When the C$_\text{Si}$–Ge$_\text{Si}$ pair in beta-Si$_3$N$_4$ (P6$_3$/m, #176) (charge 0, atom: C with 4 N at 1.50 to 1.56 Å, part of the defect) is calculated with r²SCAN, the ground-state Bader charge of C is 1.21 e. We ran ωB97X-D3(BJ) on gaseous RuH3⁺ (triplet, rearranged, cation of: ruthenium trihydride) and found that its mode 1 harmonic frequency (6 modes sorted low to high) is 367 cm-1, its mode 2 harmonic frequency (6 modes sorted low to high) is 737 cm-1, its mode 3 harmonic frequency (6 modes sorted low to high) is 1102 cm-1, its mode 4 harmonic frequency (6 modes sorted low to high) is 1879 cm-1, its mode 5 harmonic frequency (6 modes sorted low to high) is 2210 cm-1 and its mode 6 harmonic frequency (6 modes sorted low to high) is 2760 cm-1. We ran r2SCAN ΔSCF on HSE06 geometries on a Hf atom (bonded to 6 O at 2.04 to 2.30 Å and 1 H at 2.07 Å; bonded to the added H; 1.4 Å into the monoclinic HfO2 from the interface) at an O vacancy with added 2 H (charge +2; 0.9 Å into the monoclinic HfO2 from the interface) in a stack of interface model of monoclinic HfO$_2$(001) on a-SiO$_2$ (remark: atoms' shifts narrowly missed their lab check; one small model of the interface; the frozen core made Hf's shifts 21% too large in test molecules) and found that its Hf 4f binding energy shift with respect to the same atom without the defect is 0.71 eV. When Cl interstitial in amorphous In-Ga-Zn-O (In:Ga:Zn = 10:1:1) (at a site where it rests at charge -1 as a chloride ion, with Cl bonded to Zn at 2.37 Å, In at 2.72 Å, Fermi level at the conduction band minimum, against ½Cl2) is calculated with DD-PBE0 (remark: a learned potential made the glass; not checked against measurements; one site in one model), the charged-state formation energy (q = -1) is -1.53 eV. We ran PBEsol ΔSCF on r2SCAN+rVV10 geometries on a C atom (bonded to 3 H and Al; C-Al 1.97 Å) of intact adsorbed AlMe2Cl on a-InGaZnO$_4$ (6.9 OH/nm²) (coverage 0.86 per nm²) (remark: not checked against measurements; one small patch, and a learned potential made the glass; the surface is metastable, as it has a lower form; a bond of the surface opens) and found that its C 1s binding energy shift relative to C bonded to 3 H and Al in gas-phase AlMe2Cl is -1.65 eV. When dissociative electron attachment to gas-phase POCl$_3$ yielding Cl⁻ and POCl$_2$ is calculated with CCSD(T)//ωB97X-D3(BJ) (remark: not checked against measurements), the thermochemical onset at 0 K is 0.15 eV. We ran optB88-vdW//rev-vdW-DF2 on the reaction CO* → C* + O* on Mo(110) precovered with 12.5 CO per nm² (1.12 nm² cell) (remark: the same calculation in rev-vdW-DF2 missed its lab check on clean surfaces' barriers; the barrier may be too high, as the path starts above the reactants' lowest state) and found that its E$_{TS}$ − E$_{IS}$, with the adsorbed reactant as initial state is 1.74 eV, its E$_a$ of the reverse step, with the products adsorbed apart as the reference is 2.26 eV, its E$_{TS}$ relative to the gas-phase reactant is 0.81 eV and its ΔE$_a$,app (covered − clean), with gas-phase reference states is 1.89 eV. When the gas-phase proton-transfer reaction NiCl$_2$ + HCOOH → Ni(HCOO)Cl + HCl is calculated with PW6B95-D3(BJ)//ωB97X-D3(BJ) (remark: the same calculation in ωB97M-V missed its lab check on activation energies; the saddle lies below the separated products), the enthalpic barrier at 298 K from infinitely separated reactants along the triplet reaction path is -20.7 kJ mol⁻¹. We ran binary-encounter-Bethe (BEB) theory on Hartree-Fock orbitals with an ωB97M-V threshold on gaseous Ru(OAc)2 (name: bis(acetato)ruthenium) (remark: not checked against measurements; Hartree-Fock's electronic state may differ from DFT's) and found that its electron-impact ionisation rate coefficient for Maxwellian electrons at kT = 2 eV is 2.5e-16 m³/s, its electron-impact ionisation rate coefficient for Maxwellian electrons at kT = 3 eV is 2.2e-15 m³/s, its electron-impact ionisation rate coefficient for Maxwellian electrons at kT = 5 eV is 1.7e-14 m³/s and its electron-impact ionisation rate coefficient for Maxwellian electrons at kT = 10 eV is 1e-13 m³/s. When gaseous MoCl4(OiPr) (name: tetrachloro(isopropoxo)molybdenum) is calculated with binary-encounter-Bethe (BEB) theory on Hartree-Fock orbitals with an ωB97M-V threshold (remark: not checked against measurements; its ionization threshold is unsure; Hartree-Fock's electronic state may differ from DFT's), the electron-impact TICS at 10 eV is 0.0946 Å², the electron-impact TICS at 12 eV is 0.321 Å², the electron-impact TICS at 15 eV is 2.31 Å², the electron-impact TICS at 20 eV is 7.78 Å², the electron-impact TICS at 30 eV is 15.8 Å² and the electron-impact TICS at 50 eV is 22.7 Å². We ran r2SCAN+rVV10 on wurtzite Zn0.67Mg0.33O with Al on 8.33% of the cation sites and compensating vacancies on 4.17% of the cation sites (stress-free, one quasi-random Zn26Mg16Al4O48 cell) and found that its ρ is 4.471 g cm⁻³, its effective polar phonon frequency (⊥ c) is 443 cm-1 and its effective polar optical phonon frequency parallel to the c axis is 384 cm-1. We ran r2SCAN+rVV10//rev-vdW-DF2 on the surface dissociation step CO(ad) → C(ad) + O(ad) on NiSi(111), Ni/Si termination (remark: not checked against measurements; the surface itself rearranges) and found that its reaction energy relative to isolated adsorbed species, without coadsorbate interactions is -1.48 eV. When Mg$_\text{C}$ in cubic diamond (C) (charge -1, spin 1/2, about C3v symmetry, nucleus: Mg with 12 C at 1.83 to 2.57 Å, part of the defect, 1.88 Å from the atom with the most spin) is calculated with DD-PBE0 on HSE06 geometries (remark: the isotropic part lacks core polarization), the ²⁵Mg isotropic hyperfine coupling constant is 9.09 MHz and the ²⁵Mg axial hyperfine parameter b (A∥ = a + 2b) is -7.09 MHz. When the gas-phase reaction InMe2(vinyl) → InHMe2 + C2H2 is calculated with CCSD(T)//PBE0-D3(BJ) (remark: not checked against measurements), the 298 K reaction enthalpy is 155.7 kJ mol⁻¹. When an extra Mo atom in amorphous Nb2O5 (charge +6, mean over cells) is calculated with PBEsol on r2SCAN geometries (remark: not checked against measurements; a learned potential made the glass; a saddle is unconfirmed; a lower path may be missing), the migration barrier over 10 Å from the lowest-energy site is 3.99 eV. We ran optB88-vdW//r2SCAN+rVV10 on dicarbonyl(methylcyclopentadienyl)(nitrosyl)molybdenum adsorbed on a full inhibitor layer of (dimethylamino)trimethylsilane (bound by SiMe3(NMe2) + H* → SiC3H9* + C2H7N; 2.7 per nm²), less one molecule per cell, on a-Al$_2$O$_3$ (7.2 OH/nm²) (1.11 nm² cell) (remark: not checked against measurements; one patch of a glass that a learned potential made; the slab has a lower form) and found that its energy of molecular adsorption, with negative values meaning bound is -1.03 eV.